Calculated properties

near-interface H interstitial in the m-HfO₂(001)/a-SiO₂ stack (on the a-SiO₂ side, 0.9 Å from interface 1, bonds: 1 O at charge +1, 1 Si at charge -1) was studied in r2SCAN (remark: one site in one model; shallow levels aren't counted), where its stable charge q for EF at the VBM of monoclinic HfO₂ equals 1 e and its stable charge state at EF = E_CBM of monoclinic HfO₂ equals -1 e.